DFT results

PBEsol predicts that a neutral vacancy on the Pd sublattice ($\mathrm{v_{Pd}}$) (site 3 of 5) in VCrPd$_{14}$ in P4/mmm (32 atoms per supercell) (remark: doubtful) has an electronic DOS in a window of about ±0.4 eV centered on the Fermi energy of 1.268 states/eV per atom, a spin polarisation in the vicinity of the Fermi level of 6.59 %, a net spin magnetisation per cell of 3.865 Bohr magnetons and a largest on-site spin moment of 2.701 Bohr magnetons.
r²SCAN+D3(BJ)+SOC predicts that Bi substituting for Te (BiTe) (site 1 of 2) in ordered PtS$_{0.75}$Se$_{0.75}$Te$_{0.5}$ in P1 (sublattice concentration 1/4) has an electronic DOS in a window of about ±0.4 eV centered on the Fermi energy of 0.304 states/eV per atom.
HISS gives a neutral vacancy on the Pd sublattice (VPd) (next to 8 Pd, 2 Ta and 2 Te) in TaPd$_6$Te in P4/mmm (32 atoms per supercell) an electronic DOS in a window of about ±0.4 eV centered on the Fermi energy of 0.333 states/eV per atom.
PBEsol gives a neutral Co-on-Si antisite defect (CoSi) in Mn$_2$CoSi in I4/mmm (32 atoms per supercell) (remark: doubtful) an electronic DOS in a window of about ±0.4 eV centered on the Fermi energy of 0.798 states/eV per atom, a spin polarisation in the vicinity of the Fermi level of 57.76 %, a net spin magnetisation per cell of 19.7 Bohr magnetons and a largest on-site spin moment of 2.622 Bohr magnetons.